Computed values

DFT (LDA) predicts that a (100)-oriented film of Pt2AgZn2 (thickness ≈ 7 Å, indices referred to the ordered cell, Rh substituted for the outermost Pt) has an electron work function of 4.8 eV.
HISS predicts that a (001)-oriented film of HfZrCuSi4 (thickness ≈ 7 Å, indices referred to the ordered cell, Ag substituted for the outermost Cu) has an electron work function of 4.3 eV.